ordered Mg0.75Cd0.25Te (space group #215), K interstitial, ordered alloy, elemental reference states for all atomic chemical potentials by r²SCAN+rVV10 with HSE06 band edges (remark: a lower state may be missing; not checked against measurements) -> E_form (EF at midgap) -0.24 eV, most stable charge state with the Fermi level at midgap 1 e
rhombohedral LaAlO3 (space group #167), Zr atom occupying a La lattice site, atoms exchanged with reservoirs of the pure elements by r²SCAN with HSE06 band edges (remark: not checked against measurements) -> E_form (EF at midgap) 1.70 eV, most stable charge state with the Fermi level at midgap 1 e
ordered In0.25Al0.75P (space group #215), Rh atom occupying an Al lattice site, ordered alloy, elemental reference states for all atomic chemical potentials by r²SCAN with HSE06 band edges (remark: not checked against measurements) -> E_form (EF at midgap) 2.34 eV, most stable charge state with the Fermi level at midgap 0.00 e
2H-MoTe2 (space group P63/mmc), Sc on Mo's site, with the pure elements as reservoirs by r²SCAN+rVV10 with HSE06 band edges (remark: not checked against measurements) -> E_form (EF at midgap) -0.92 eV, most stable charge state with the Fermi level at midgap -1 e
PbZrO3 (space group Pbam), K on Zr's site, with the pure elements as reservoirs by r²SCAN with HSE06 band edges (remark: not converged with the cell's size; not checked against measurements) -> E_form (EF at midgap) 7.60 eV, most stable charge state with the Fermi level at midgap -3 e
C-type Dy2O3, Pb atom occupying a Dy lattice site, Wyckoff site 8a, coordination number 6 with O ligands, mean distance 2.28 Å, each chemical potential equal to the energy per atom of the pure element by rev-vdW-DF2 with HSE06 band edges (remark: the guest's 4f shell is frozen; not checked against measurements) -> E_form (EF at midgap) 6.71 eV, most stable charge state with the Fermi level at midgap -1 e
cubic Sc2O3 (space group Ia-3), Ag on Sc's site, on the 8a site with 6 O neighbours at a mean 2.12 Å, with the pure elements as reservoirs by HSE06 (remark: a hybrid suits this metal reservoir poorly; not checked against measurements) -> E_form (EF at midgap) 9.68 eV, most stable charge state with the Fermi level at midgap -2 e, formation energy at the VBM for charge state +2 9.03 eV, formation energy at the VBM for charge state +1 9.76 eV, formation energy at the VBM for charge state 0 10.89 eV, formation energy at the VBM for charge state -1 12.77 eV
ordered Mg0.25Zn0.75Se (space group #215), Ba atom occupying a Zn lattice site, ordered alloy, elemental reference states for all atomic chemical potentials by r²SCAN with HSE06 band edges (remark: not converged with the cell's size; not checked against measurements) -> E_form (EF at midgap) -1.10 eV, most stable charge state with the Fermi level at midgap 0.00 e
ordered Mg0.5Zn0.5Se (space group #115), Sc atom occupying a Zn lattice site, ordered alloy, elemental reference states for all atomic chemical potentials by r²SCAN+rVV10 with HSE06 band edges (remark: not checked against measurements) -> E_form (EF at midgap) -1.97 eV, most stable charge state with the Fermi level at midgap 1 e
orthorhombic Sb2Se3, Bi atom occupying a Sb lattice site, Wyckoff 4c, CN = 6 (Se), d_avg = 2.95 Å, μi = μi(elemental phase) by r²SCAN+rVV10 with HSE06 band edges (remark: not checked against measurements) -> E_form (EF at midgap) -0.34 eV, most stable charge state with the Fermi level at midgap 0.00 e
GeAsSe (space group #52), Te atom occupying a Se lattice site, atoms exchanged with reservoirs of the pure elements by r²SCAN+rVV10 with HSE06 band edges (remark: not checked against measurements) -> E_form (EF at midgap) 0.55 eV, most stable charge state with the Fermi level at midgap 0.00 e
zircon-type ZrSiO4, W atom occupying a Zr lattice site, atoms exchanged with reservoirs of the pure elements by HSE06 (remark: a hybrid suits this metal reservoir poorly; not checked against measurements) -> E_form (EF at midgap) 6.59 eV, most stable charge state with the Fermi level at midgap 1 e, formation energy at the VBM for charge state +2 0.82 eV, formation energy at the VBM for charge state +1 3.36 eV, formation energy at the VBM for charge state 0 7.33 eV, formation energy at the VBM for charge state -1 12.64 eV
galena (PbS), Mg interstitial, atoms exchanged with reservoirs of the pure elements by rev-vdW-DF2 with HSE06 band edges (remark: a lower state may be missing; not checked against measurements) -> E_form (EF at midgap) -0.33 eV, most stable charge state with the Fermi level at midgap 2 e
ordered GeSe0.75S0.25 (space group #2), Te atom occupying a Se lattice site, ordered alloy, Wyckoff position 2i, CN = 3 (Ge), d_avg = 2.56 Å, Δμ = 0 relative to the pure elements by HSE06 (remark: not checked against measurements) -> E_form (EF at midgap) 0.52 eV, most stable charge state with the Fermi level at midgap 0.00 e, formation energy at the VBM for charge state 0 0.52 eV
ceria (CeO2) (space group #225), Pt atom occupying a Ce lattice site, atoms exchanged with reservoirs of the pure elements by rev-vdW-DF2 with HSE06 band edges (remark: not checked against measurements) -> E_form (EF at midgap) 11.16 eV, most stable charge state with the Fermi level at midgap 0.00 e
Ge4SeS3 (space group P-1), interstitial Au, an ordered alloy, with the pure elements as reservoirs by rev-vdW-DF2 with HSE06 band edges (remark: a lower state may be missing; not checked against measurements) -> E_form (EF at midgap) 1.53 eV, most stable charge state with the Fermi level at midgap 1 e
3R-MoS2 (space group #160), I atom occupying a S lattice site, Wyckoff site 3a, coordination number 3 with Mo ligands, mean distance 2.40 Å, each chemical potential equal to the energy per atom of the pure element by rev-vdW-DF2 with HSE06 band edges (remark: not converged with the cell's size; not checked against measurements) -> E_form (EF at midgap) 2.21 eV, most stable charge state with the Fermi level at midgap 1 e
rhombohedral Bi2Se3 (space group R-3m), C on Bi's site, with the pure elements as reservoirs by r²SCAN+rVV10 with HSE06 band edges (remark: not checked against measurements) -> E_form (EF at midgap) 4.25 eV, most stable charge state with the Fermi level at midgap 1 e
LiNbO3-type LiTaO3, Mn atom occupying a Ta lattice site, atoms exchanged with reservoirs of the pure elements by HSE06 (remark: a hybrid suits this metal reservoir poorly; not checked against measurements) -> E_form (EF at midgap) 5.55 eV, most stable charge state with the Fermi level at midgap -1 e, formation energy at the VBM for charge state +2 4.92 eV, formation energy at the VBM for charge state +1 5.96 eV, formation energy at the VBM for charge state 0 7.07 eV, formation energy at the VBM for charge state -1 8.27 eV
corundum-type Ga2O3, C atom occupying an O lattice site, atoms exchanged with reservoirs of the pure elements by r²SCAN with HSE06 band edges (remark: an unsure finite-size correction; not checked against measurements) -> E_form (EF at midgap) 6.70 eV, most stable charge state with the Fermi level at midgap 4 e
normal spinel MgAl2O4, Y atom occupying a Mg lattice site, atoms exchanged with reservoirs of the pure elements by r²SCAN with HSE06 band edges (remark: not checked against measurements) -> E_form (EF at midgap) -0.52 eV, most stable charge state with the Fermi level at midgap 1 e
ordered Mg0.125Zn0.875Se (space group #216), Ni atom occupying a Zn lattice site, ordered alloy, 24g site, 4 Se nearest neighbours at a mean 2.46 Å, elemental reservoirs by HSE06 (remark: a hybrid suits this metal reservoir poorly; not checked against measurements) -> E_form (EF at midgap) 0.86 eV, most stable charge state with the Fermi level at midgap 0.00 e, formation energy at the VBM for charge state 0 0.86 eV, formation energy at the VBM for charge state -1 2.75 eV
BN (space group F-43m), K on B's site, with the pure elements as reservoirs by r²SCAN with HSE06 band edges + a polaron self-interaction correction (remark: not converged with the cell's size; not checked against measurements) -> E_form (EF at midgap) 16.42 eV, most stable charge state with the Fermi level at midgap -1 e
rock-salt PbSe, Ti interstitial, atoms exchanged with reservoirs of the pure elements by rev-vdW-DF2 with HSE06 band edges (remark: a lower state may be missing; not checked against measurements) -> E_form (EF at midgap) -0.04 eV, most stable charge state with the Fermi level at midgap 4 e
ordered Hf0.5Zr0.5O2 (space group #4), Cd atom occupying a Hf lattice site, ordered alloy, elemental reference states for all atomic chemical potentials by r²SCAN with HSE06 band edges (remark: not checked against measurements) -> E_form (EF at midgap) 7.70 eV, most stable charge state with the Fermi level at midgap -2 e
α-Bi2Te3, Y atom occupying a Bi lattice site, atoms exchanged with reservoirs of the pure elements by r²SCAN+rVV10 with HSE06 band edges (remark: not checked against measurements) -> E_form (EF at midgap) -3.35 eV, most stable charge state with the Fermi level at midgap 0.00 e
ordered AlSb0.5As0.5 (space group #115), Bi atom occupying a Sb lattice site, ordered alloy, elemental reference states for all atomic chemical potentials by HSE06 (remark: not checked against measurements) -> E_form (EF at midgap) 0.65 eV, most stable charge state with the Fermi level at midgap 0.00 e, formation energy at the VBM for charge state 0 0.65 eV
ordered In0.25Al0.75As (space group #215), Zn interstitial, ordered alloy, elemental reference states for all atomic chemical potentials by r²SCAN with HSE06 band edges (remark: a lower state may be missing; not checked against measurements) -> E_form (EF at midgap) 2.06 eV, most stable charge state with the Fermi level at midgap 2 e
ordered Ga0.25Al0.75P (space group #215), K atom occupying an Al lattice site, ordered alloy, elemental reference states for all atomic chemical potentials by r²SCAN with HSE06 band edges + a polaron self-interaction correction (remark: not converged with the cell's size; not checked against measurements) -> E_form (EF at midgap) 4.69 eV, most stable charge state with the Fermi level at midgap -1 e
YAl3N4 (space group #8), Se atom occupying a N lattice site, ordered alloy, Wyckoff position 2a, coordinated by 4 Al at an average distance of 2.02 Å, chemical potentials referenced to the elemental phases by r²SCAN with HSE06 band edges (remark: not converged with the cell's size; not checked against measurements) -> E_form (EF at midgap) -0.50 eV, most stable charge state with the Fermi level at midgap 1 e
zinc-blende ZnTe, Br atom occupying a Te lattice site, atoms exchanged with reservoirs of the pure elements by HSE06 (remark: not checked against measurements) -> E_form (EF at midgap) 0.33 eV, most stable charge state with the Fermi level at midgap 1 e, formation energy at the VBM for charge state +1 -0.84 eV
sphalerite ZnSe, Ir atom occupying a Zn lattice site, atoms exchanged with reservoirs of the pure elements by r²SCAN with HSE06 band edges (remark: not checked against measurements) -> E_form (EF at midgap) 3.55 eV, most stable charge state with the Fermi level at midgap 0.00 e